Simulation summary

HSE06 run on cubic indium oxide, Mg–F defect pair (Mg_{In}–F_{i}), charge -1, spin 1/2, on the In site with 6 O at a mean 2.18 Å, about C1 symmetry, nucleus: F with 2 In at 2.13 to 2.16 Å and 1 O at 2.33 Å, part of the defect, 2.33 Å from the atom with the most spin (remark: a lower, rearranged state exists; in a test radical the isotropic part was over 25% off the all-electron value) finished: isotropic ¹⁹F hyperfine coupling a = 110 MHz, axial ¹⁹F hyperfine coupling b (A∥ = a + 2b) = 102 MHz
DD-PBE0 on HSE06 geometries run on gallium nitride (GaN), Cd–F defect pair (Cd_{Ga}–F_{i}), charge -1, spin 1/2, about C1 symmetry, nucleus: F with 3 Ga at 1.99 to 2.17 Å, 1 N at 2.24 Å and 1 Cd at 2.37 Å, part of the defect, 2.24 Å from the atom with the most spin finished: isotropic ¹⁹F hyperfine coupling a = 87.4 MHz, axial ¹⁹F hyperfine coupling b (A∥ = a + 2b) = 98.9 MHz, net spin on the atom (in its Voronoi cell) = 0.046 electrons
DD-PBE0 on HSE06 geometries run on baddeleyite (zirconia), Cl–F defect pair (Cl_{O}–F_{i}), charge +1, spin 1/2, on the O site with 3 Zr at a mean 2.09 Å, about C1 symmetry, nucleus: F with 3 Zr at 2.19 to 2.50 Å, 1 O at 2.40 Å and 1 Cl at 2.49 Å, part of the defect, 3.96 Å from the atom with the most spin (remark: this charge is never the stable one) finished: isotropic ¹⁹F hyperfine coupling a = 7.29 MHz, axial ¹⁹F hyperfine coupling b (A∥ = a + 2b) = 12.5 MHz, net spin on the atom (in its Voronoi cell) = 0.007 electrons
PBEsol on HSE06 geometries run on monoclinic hafnium oxide (P2_1/c), S–F defect pair (S_{O}–F_{i}), charge 0, spin 1/2, on the O site with 3 Hf at a mean 2.08 Å, about C1 symmetry, nucleus: F with 3 Hf at 2.24 to 2.52 Å, 4 O at 2.38 to 2.55 Å and 1 S at 2.54 Å, part of the defect, 2.54 Å from the atom with the most spin (remark: this charge is never the stable one; in a test radical the isotropic part was over 25% off the all-electron value) finished: isotropic ¹⁹F hyperfine coupling a = 19.8 MHz, axial ¹⁹F hyperfine coupling b (A∥ = a + 2b) = 26.4 MHz
PBEsol on HSE06 geometries run on rutile TiO2 (P42/mnm), Al on Ti's site next to F on O's site, charge -1, spin 1/2, about C1 symmetry, nucleus: F with 1 Al at 1.91 Å and 2 Ti at 2.18 to 2.20 Å, part of the defect, 4.44 Å from the atom with the most spin (remark: in a test radical the isotropic part was over 25% off the all-electron value) finished: isotropic ¹⁹F hyperfine coupling a = -0.39 MHz, axial ¹⁹F hyperfine coupling b (A∥ = a + 2b) = 0.21 MHz
HSE06 run on zirconium silicate (ZrSiO4) (I4_1/amd), Al–F defect pair (Al_{Si}–F_{O}), charge -1, spin 1/2, about Cs symmetry, nucleus: F with 1 Al at 1.74 Å and 2 Zr at 2.25 to 2.36 Å, part of the defect, 2.25 Å from the atom with the most spin (remark: in a test radical the isotropic part was over 25% off the all-electron value) finished: isotropic ¹⁹F hyperfine coupling a = -10.7 MHz, axial ¹⁹F hyperfine coupling b (A∥ = a + 2b) = 19.1 MHz
PBEsol on HSE06 geometries run on 4H-silicon carbide, P–F defect pair (P_{Si}–F_{i}), 4H polytype, charge +1, spin 1/2, on the quasi-cubic site of Si, about C1 symmetry, nucleus: F with 1 Si at 1.64 Å, part of the defect, 2.02 Å from the atom with the most spin (remark: this charge is never the stable one; in a test radical the isotropic part was over 25% off the all-electron value) finished: isotropic ¹⁹F hyperfine coupling a = 645 MHz, axial ¹⁹F hyperfine coupling b (A∥ = a + 2b) = 154 MHz